{"compound": "FeNbTe3", "space_group": "P21/m", "method": "r²SCAN+rVV10", "1D u_rms(Fe) at 0 K [angstrom]": 0.045, "1D u_rms(Nb) at 0 K [angstrom]": 0.038, "1D u_rms(Te) at 0 K [angstrom]": 0.038}
{"compound": "10H-ZnS", "space_group": "P63mc", "method": "r²SCAN", "remark": "signs depend on the cell's orientation", "second-order non-linear optical coefficient d33 [pm/V]": 11.5, "second-order non-linear optical coefficient d31 [pm/V]": -5.44}
{"compound": "Cs2P3", "space_group": "Fmmm", "system": "hole carriers", "method": "r²SCAN + SOC", "remark": "The undoped crystal's own electrons and holes change the coefficient by 10 μV/K or more up to 10¹⁸ per cm³ at 900 K, and the second set's often at heavier doping and lower temperature too. Those values hang on the gap, and on giving electrons and holes the same relaxation time. r2SCAN usually makes a gap too narrow. HSE06 gives these bands a gap of 1.37 eV", "Seebeck coefficient S at T = 900 K and doping concentration 1e+18 cm⁻³ [μV/K]": 559, "Seebeck coefficient S at T = 900 K and doping concentration 1e+19 cm⁻³ [μV/K]": 470, "Seebeck coefficient S at T = 900 K and doping concentration 1e+20 cm⁻³ [μV/K]": 280, "Seebeck coefficient S at T = 900 K and doping concentration 1e+21 cm⁻³ [μV/K]": 121}
{"compound": "Li3MnO4", "space_group": "Pmn21", "method": "r²SCAN+U", "remark": "without LO-TO splitting", "top zone-centre optical mode [1/cm]": 816}
{"compound": "tribasic lead sulfate (Pb4O2(SO4)(OH)2)", "method": "r²SCAN+rVV10 and r²SCAN", "α_e": 3.63, "binding energy of the electron polaron [meV]": 137, "electron-polaron mass m_pol [m_0]": 2.1, "Fröhlich electron-phonon coupling parameter for holes": 6.83, "mean longitudinal optical phonon energy [meV]": 36}
{"compound": "Ba3GeO5", "space_group": "P-43m", "method": "r²SCAN", "largest component of the Pockels tensor [pm/V]": 6.40, "maximum electro-optic figure of merit n³r [pm/V]": 40.6, "largest n³r divided by the dielectric constant along the field [pm/V]": 2.55, "refraction index": 1.851, "lab value": "Ba3GeO5 (tetragonal): refractive index 1.91 (at 589 nm, greatest principal value)"}
{"compound": "CdAlAsSe", "space_group": "R3m", "method": "r²SCAN+rVV10 and r²SCAN", "remark": "signs depend on the cell's orientation", "piezoelectric stress constant (e15) [C m⁻²]": -0.05, "piezoelectric stress constant (e22) [C m⁻²]": -0.07, "piezoelectric stress constant (e31) [C m⁻²]": -0.04, "piezoelectric stress constant (e33) [C m⁻²]": 0.23}
{"compound": "CuMoO3F2", "space_group": "P21/m", "system": "temp. 300 K", "method": "r²SCAN", "upper cut-off frequency enclosing 50% of the integrated spectral thermal conductivity κ(ω) for 100 nm grains [1/cm]": 103, "upper cut-off frequency enclosing 90% of the integrated spectral thermal conductivity κ(ω) for 100 nm grains [1/cm]": 612}
{"compound": "Lu2Ti2O7", "space_group": "C2/m", "system": "temp. 300 K", "method": "r²SCAN", "upper cut-off frequency enclosing 50% of the integrated spectral thermal conductivity κ(ω) for 100 nm grains [1/cm]": 69, "upper cut-off frequency enclosing 90% of the integrated spectral thermal conductivity κ(ω) for 100 nm grains [1/cm]": 335}
{"compound": "3R-WSe2", "space_group": "R3m", "system": "at 300 K", "method": "r²SCAN+rVV10", "lattice contribution to the thermal conductivity along a within one grain of size 100 nm [W m-1 K-1]": 23, "b-axis lattice thermal conductivity of a single 100 nm grain [W m-1 K-1]": 23, "c-axis κ_ph within one 100 nm crystallite [W m-1 K-1]": 0.74}
{"compound": "Sr3Si2B6O16", "space_group": "P-1", "system": "temp. 600 K", "method": "r²SCAN", "upper cut-off frequency enclosing 50% of the integrated spectral thermal conductivity κ(ω) for 100 nm grains [1/cm]": 81, "upper cut-off frequency enclosing 90% of the integrated spectral thermal conductivity κ(ω) for 100 nm grains [1/cm]": 506}
{"compound": "Co3Fe(PO4)4", "space_group": "Pm", "method": "r²SCAN+U and HSE06", "ε_inf": 4.03, "lattice contribution to the static dielectric constant": 8.61, "refraction index": 2.01, "birefringence Δn": 0.287, "normal-incidence reflectivity from ε_∞": 0.112, "α_e [Å³ per formula unit]": 32.4}